crystal	case	method	remark	core-level W 4f7/2 binding energy (from the Fermi level, calibrated to one measured line) [eV]	core-level W 4f7/2 binding-energy shift (relative to the substrate's own line) [eV]
adsorbate-free W (110) facet	surface W atom (bonded to 10 W, and to Br of the adsorbate; level with the adsorbate-free surface's top heavy atom; one of 2 alike) beside reacted HBr (split into Br (on W) and H (on W)), at a coverage of 0.88/nm²	RPBE ΔSCF on r2SCAN+rVV10 geometries	its lab check passed, but had no case like this; other products may be lower	31.21	-0.18